Calculated properties

(OH + H)/Si(100)-(2×1) at one pair per dimer with all OH along the same edge of the row, reaction O-H* + InMe3 → O-InMe2* + CH4 (first ligand exchange), A<sub>cell</sub> = 1.18 nm² by transition-state theory on HSE06-D3(BJ)//r²SCAN+rVV10 with a CCSD(T) cluster correction (remark: r2SCAN+rVV10 missed its lab check on barriers) → log10 of the rate of crossing the barrier in s⁻¹ (from the gas at 1 Torr, per free site, 100 °C) 3.3, log10 of the rate of crossing the barrier in s⁻¹ (from the gas at 1 Torr, per free site, 200 °C) 2.8, log10 of the rate of crossing the barrier in s⁻¹ (from the gas at 1 Torr, per free site, 300 °C) 2.4, log10 of the rate of crossing the barrier in s⁻¹ (from the gas at 1 Torr, per free site, 400 °C) 2.2, log10 of the rate constant of crossing the barrier in s⁻¹ (from the adsorbed state, 100 °C) 4.6, log10 of the rate constant of crossing the barrier in s⁻¹ (from the adsorbed state, 200 °C) 6.6
α-cristobalite SiO<sub>2</sub>(101) slab with 4.9 single Si–OH groups per square nanometer of surface, reaction O-H* + TiBr4 → O-TiBr3* + HBr (first ligand exchange), A<sub>cell</sub> = 1.63 nm² by transition-state theory on RPBE//r²SCAN+rVV10 (remark: r2SCAN+rVV10 missed its lab check on barriers) → log10 of the rate of crossing the barrier in s⁻¹ (from the gas at 1 Torr, per free site, 100 °C) -15.3, log10 of the rate of crossing the barrier in s⁻¹ (from the gas at 1 Torr, per free site, 200 °C) -12.2, log10 of the rate of crossing the barrier in s⁻¹ (from the gas at 1 Torr, per free site, 300 °C) -10.1, log10 of the rate of crossing the barrier in s⁻¹ (from the gas at 1 Torr, per free site, 400 °C) -8.7
otherwise H-terminated Si(001)-(2×1), reaction SiH3Cl(g) → SiH3* + Cl* (dissociative adsorption) at the two atoms of one dimer (bare Ge and bare Ge), in-plane supercell area 2.36 nm² by transition-state theory on rev-vdW-DF2//r²SCAN+rVV10 (remark: r2SCAN+rVV10 missed its lab check on barriers) → log10 of the rate of crossing the barrier in s⁻¹ (from the gas at 1 Torr, per free site, 400 °C) 1.1, log10 of the rate of crossing the barrier in s⁻¹ (from the gas at 1 Torr, per free site, 600 °C) 1.3, log10 of the rate of crossing the barrier in s⁻¹ (from the gas at 1 Torr, per free site, 800 °C) 1.5, log10 of the rate of crossing the barrier in s⁻¹ (from the gas at 1 Torr, per free site, 1000 °C) 1.7, log10 of the rate constant of crossing the barrier in s⁻¹ (from the adsorbed state, 400 °C) 8.6, log10 of the rate constant of crossing the barrier in s⁻¹ (from the adsorbed state, 600 °C) 9.3